Calculated properties

Compound, Symmetry, Functional, Result
tetragonal CuZrHf, P4/mmm, DFT-PBEsol, ρ_0λ along c 26.59 10⁻¹⁶ Ω m²; Hill-averaged Poisson ratio 0.306; isotropic aggregate V_P 4.454 km s⁻¹; S-wave velocity of the polycrystalline material 2.353 km s⁻¹; elastic-constant Debye temperature T_D 296.8 K
monoclinic Sn4Te4SeS, P2/m, DFT (LDA), volume per atom 27.8 Å^3/atom